Simulation summary

am-InGaZnO4, O atom (bonded to 2 Ga and 1 Zn; 3.65 Å from the defect) at an O vacancy (charge +2; the missing O was bonded to 2 Ga and 1 Zn; nearest metals Zn at 1.9 Å, Ga at 2.1 Å, Ga at 2.7 Å, In at 3.6 Å and Ga at 3.8 Å) by LAK on r2SCAN geometries (remark: such values missed their lab check; a learned potential made the glass; includes a lasting rearrangement of the glass) => oxygen-17 quadrupolar coupling C_Q 4.79 MHz